Calculated properties

Ba5Ga3Al2Sn (P-6m2) by r2SCAN meta-GGA -> reflectance trough wavelength 490 nm, reflectivity at the dip wavelength 46 %
Mg2CrH6 (Fm-3m) by r2SCAN meta-GGA -> reflectance trough wavelength 700 nm, reflectivity at the dip wavelength 0.0 %
BaCuSe2 (P4/nmm) by r²SCAN+rVV10 -> reflectance trough wavelength 520 nm, reflectivity at the dip wavelength 12 %
Sc5Ir6In (Immm) by r2SCAN meta-GGA -> reflectance trough wavelength 410 nm, reflectivity at the dip wavelength 31 %
Zr5Sb (Cmmm) by r2SCAN meta-GGA -> reflectance trough wavelength 600 nm, reflectivity at the dip wavelength 50 %
V3Mn2 (P4/mmm) by r2SCAN meta-GGA -> reflectance trough wavelength 470 nm, reflectivity at the dip wavelength 50 %
Sc3Rh4Bi (R-3m) by r2SCAN meta-GGA -> reflectance trough wavelength 400 nm, reflectivity at the dip wavelength 37 %
BaRhPdBi2 (P21/m) by r²SCAN+rVV10 -> reflectance trough wavelength 430 nm, reflectivity at the dip wavelength 30 %
CaZnGe (P63/mmc) by r2SCAN meta-GGA -> reflectance trough wavelength 410 nm, reflectivity at the dip wavelength 37 %
Hf4SiC2 (Cmcm) by r2SCAN meta-GGA -> reflectance trough wavelength 570 nm, reflectivity at the dip wavelength 41 %
Y2MgRh3 (P-3m1) by r2SCAN meta-GGA -> reflectance trough wavelength 420 nm, reflectivity at the dip wavelength 36 %
Ca2Pt3InSi4 (P-4m2) by r2SCAN meta-GGA -> reflectance trough wavelength 470 nm, reflectivity at the dip wavelength 35 %
ScHfRhPd (F-43m) by r2SCAN meta-GGA -> reflectance trough wavelength 480 nm, reflectivity at the dip wavelength 26 %
TiRhZn2 (F-43m) by r2SCAN meta-GGA -> reflectance trough wavelength 400 nm, reflectivity at the dip wavelength 40 %
MoPd2Ag (P4/mmm) by r2SCAN meta-GGA -> reflectance trough wavelength 410 nm, reflectivity at the dip wavelength 55 %
MgHfPd2Cu2Al2 (P-4m2) by r2SCAN meta-GGA -> reflectance trough wavelength 410 nm, reflectivity at the dip wavelength 39 %
In (Fmmm) by r2SCAN meta-GGA -> reflectance trough wavelength 570 nm, reflectivity at the dip wavelength 83 %
Zr2CN (C2/c) by r2SCAN meta-GGA -> reflectance trough wavelength 510 nm, reflectivity at the dip wavelength 18 %
BaCu2Sn2 (I4/mmm) by r2SCAN meta-GGA -> reflectance trough wavelength 400 nm, reflectivity at the dip wavelength 40 %
CaLa3Ir2 (Ibam) by r2SCAN meta-GGA -> reflectance trough wavelength 530 nm, reflectivity at the dip wavelength 35 %
Sc5Rh6Al (Immm) by r2SCAN meta-GGA -> reflectance trough wavelength 430 nm, reflectivity at the dip wavelength 31 %
TiIrPdAl (F-43m) by r2SCAN meta-GGA -> reflectance trough wavelength 630 nm, reflectivity at the dip wavelength 38 %
Ca2AuZn3Al4 (P-4m2) by r2SCAN meta-GGA -> reflectance trough wavelength 630 nm, reflectivity at the dip wavelength 52 %
Ba2GaBiP (P21/m) by r²SCAN+rVV10 -> reflectance trough wavelength 610 nm, reflectivity at the dip wavelength 29 %
Ba3Ge5 (Cmcm) by r2SCAN meta-GGA -> reflectance trough wavelength 700 nm, reflectivity at the dip wavelength 35 %
SrLa2Se3 (Immm) by r²SCAN+rVV10 -> reflectance trough wavelength 450 nm, reflectivity at the dip wavelength 7 %
Zr3PtAl3Ge2 (P-62m) by r2SCAN meta-GGA -> reflectance trough wavelength 490 nm, reflectivity at the dip wavelength 44 %
Y8P3Te4Se (R-3m) by r²SCAN+rVV10 -> reflectance trough wavelength 570 nm, reflectivity at the dip wavelength 25 %
Fe6RhPd (Cmmm) by r2SCAN meta-GGA -> reflectance trough wavelength 440 nm, reflectivity at the dip wavelength 52 %
Sc2GaSi (Amm2) by r2SCAN meta-GGA -> reflectance trough wavelength 630 nm, reflectivity at the dip wavelength 42 %
Ag2Ta2O7 (Fd-3m) by r2SCAN meta-GGA -> reflectance trough wavelength 620 nm, reflectivity at the dip wavelength 7 %
La8GeTe4S3 (R-3m) by r²SCAN+rVV10 -> reflectance trough wavelength 610 nm, reflectivity at the dip wavelength 20 %